Calculated properties

## PbNbAsO6 (P312)
SCAN results
V/N: 13.6 Å³ per atom

## AlGaNP (P3m1), (0001) in-plane biaxial strain of +2%
PET-OMAD-S+D3(BJ) (machine-learned potential) results
lowest zone-center optical phonon frequency (negative if imaginary): 113.4 cm⁻¹